Crystal	Space group	Case	Method	Remark	Result
4H-GaSe	-	vacant gallium site, Wyckoff site 2a, (x, y, z) = (0, 0, 0.08), atomic chemical potentials minimizing the defect formation energy	r2SCAN+rVV10 with HSE06 band edges	-	formation energy with Fermi level at valence band top (charge +1) 2.22 eV; formation energy with Fermi level at valence band top (charge -1) 2.25 eV
zinc-blende GaP	F4̄3m, No. 216	phosphorus-site sulfur, Δμ at the growth limit of lowest defect ΔHf	r2SCAN with HSE06 band edges	-	formation energy with Fermi level at valence band top (charge +1) -0.58 eV; formation energy with Fermi level at valence band top (charge 0) 1.68 eV; formation energy with Fermi level at valence band top (charge -1) 4.26 eV
Ba3Sn2	P43212	As on Sn's site, in the growth that favours it most	r2SCAN with HSE06 band edges	further charges may be stable	formation energy with Fermi level at valence band top (charge +1) 0.44 eV; formation energy with Fermi level at valence band top (charge -1) 1.87 eV
Ruddlesden-Popper O₄Sr₂Ti	I4/mmm, No. 139	vacant titanium site, Δμ at the growth limit of lowest defect ΔHf	r2SCAN with HSE06 band edges	-	formation energy with Fermi level at valence band top (charge -3) 8.79 eV; formation energy with Fermi level at valence band top (charge -4) 10.77 eV
SSe₃Si₂	Cm, No. 8	silicon-site phosphorus, Δμ at the growth limit of lowest defect ΔHf	r2SCAN+rVV10 with HSE06 band edges	-	formation energy with Fermi level at valence band top (charge +1) -0.37 eV; formation energy with Fermi level at valence band top (charge 0) 1.01 eV; formation energy with Fermi level at valence band top (charge -1) 2.92 eV
β-C₂O₄Zn	-	vacant carbon site, Δμ at the growth limit of lowest defect ΔHf	r2SCAN with HSE06 band edges	-	formation energy with Fermi level at valence band top (charge +1) 2.01 eV; formation energy with Fermi level at valence band top (charge 0) 3.27 eV; formation energy with Fermi level at valence band top (charge -1) 6.09 eV; formation energy with Fermi level at valence band top (charge -2) 9.22 eV
stannite Ag₂CdS₄Sn	-	vacant sulfur site, Δμ at the growth limit of lowest defect ΔHf	r2SCAN+rVV10 with HSE06 band edges	-	formation energy with Fermi level at valence band top (charge +2) 1.05 eV; formation energy with Fermi level at valence band top (charge +1) 1.78 eV; formation energy with Fermi level at valence band top (charge 0) 1.62 eV
olivine-type Mg₂S₄Sn	-	tin on the sulfur site, 8d site (0.17, 0.5, 0.24), growth conditions most favorable to the defect	r2SCAN with HSE06 band edges	-	formation energy with Fermi level at valence band top (charge +4) -1.37 eV; formation energy with Fermi level at valence band top (charge +3) -1.38 eV; formation energy with Fermi level at valence band top (charge +2) -0.62 eV; formation energy with Fermi level at valence band top (charge 0) 3.52 eV